DFT results

formula  system  theory  remark  result
clean (111) facet of Cu  reaction CH3S* + H2O → MeSH + OH* at a full inhibitor layer of methanethiol (bound by MeSH → CH3S* + ½ H2; 6.1 per nm²), lateral cell area: 1.48 nm²  optB88-vdW//r2SCAN+rVV10  r2SCAN+rVV10 missed its lab check on layers' densities and losses  reaction energy to the adsorbed products, relative to the separated reactants 0.62 eV; reaction energy to the fully separated products, referenced to the separated reactants 0.99 eV; energy cost of desorbing the volatile by-product 0.37 eV
dissociation of SiH3OC(CH3)(CHC(CH3)(O))* into acac* and SiH3* on Si-terminated RhSi(011) (MnP structure, b < a < c setting)  acac: acetylacetonate  RPBE//rev-vdW-DF2  not checked against measurements; a lower, chelated state may have been missed  ΔrE for separately adsorbed species -0.44 eV
reaction W(cyclo[CCHCHCHCHCH])* → W* + cyclo[CCHCHCHCHCH]* on Si-terminated tetragonal WSi2(112)  -  RPBE//rev-vdW-DF2  this method puts whole depositions too far uphill  ΔrE for separately adsorbed species 1.16 eV
decomposition of the SiO adsorbate to O and Si adatoms on aluminum-terminated RuAl(100)  -  r2SCAN+rVV10//rev-vdW-DF2  not checked against measurements  ΔrE for separately adsorbed species 0.19 eV
Cu2O(100) with a bridging OH density of 5.6 nm⁻², as a model of the native oxide on Cu  reaction [C2H3O2]* + Ru(tmm)(CO)3 → [C2H3O2]Ru(tmm)(CO)2* + CO (Ru(tmm)(CO)3 = tricarbonyl(trimethylenemethane)ruthenium) at a full inhibitor layer of acetic acid (bound by AcOH + OH* → C2H3O2* + H2O; 5.6 per nm²), less one molecule per cell,, lateral cell area: 1.43 nm²  r2SCAN+rVV10  not checked against measurements  reaction energy to the adsorbed products, relative to the separated reactants 0.88 eV; reaction energy to the fully separated products, referenced to the separated reactants 0.97 eV
the reaction cyclo[CCCH2CH2CCH(O)CH2CH2]* + O* → cyclo[CCCH2CH2CH(O)CCHCH2]* + OH* on Ir(211)  -  r2SCAN+rVV10//rev-vdW-DF2  not checked against measurements  ΔrE for separately adsorbed species -0.33 eV
F atom transfer from adsorbed SiFI to the Si-terminated NbSi2(10-12) surface, leaving SiI*  -  RPBE//rev-vdW-DF2  not checked against measurements; a pose with a barely broken bond is lower  ΔrE for separately adsorbed species -0.42 eV
the reaction CH2CCHC* + O* → CHCCHC* + OH* on Ru(0001)  -  r2SCAN+rVV10//rev-vdW-DF2  not checked against measurements  ΔrE for separately adsorbed species 0.46 eV
a-SiO2 with a surface OH coverage of 4.1 per nm²  reaction O-H* + RuCp2 → O-Ru(C5H5)* + CpH (RuCp2 = bis(cyclopentadienyl)ruthenium) at a full inhibitor layer of acetic acid (bound by AcOH + OH* → C2H3O2* + H2O; 3.4 per nm²), lateral cell area: 1.45 nm²  rev-vdW-DF2//r2SCAN+rVV10  not checked against measurements; one patch of a glass that a learned potential made; the slab has a lower form  reaction energy to the adsorbed products, relative to the separated reactants 1.90 eV
bond scission of adsorbed MoF2 that gives MoF* and F* on molybdenum (111)  -  RPBE//rev-vdW-DF2  this method puts whole depositions too far uphill  ΔrE for separately adsorbed species 0.02 eV
splitting of chemisorbed SiHCl3 into adsorbed SiHCl2 and a chlorine adatom on Si-terminated C54-type TiSi2(111)  -  rev-vdW-DF2  not checked against measurements; an adsorbed state has a lower form, perhaps behind a barrier; a pose with a barely broken bond is lower  ΔrE for separately adsorbed species -0.53 eV
a-TiO2 with a surface OH coverage of 4.1 per nm²  reaction [C4H9S]* + Ti(NMe2)4 → NMe2* + [C4H9S]Ti(NMe2)3 (Ti(NMe2)4 = tetrakis(dimethylamido)titanium) at a full inhibitor layer of butanethiol (bound by BuSH + OH* → C4H9S* + H2O; 2.7 per nm²), lateral cell area: 1.46 nm²  rev-vdW-DF2//r2SCAN+rVV10  not checked against measurements; one patch of a glass that a learned potential made  reaction energy to the fully separated products, referenced to the separated reactants 0.22 eV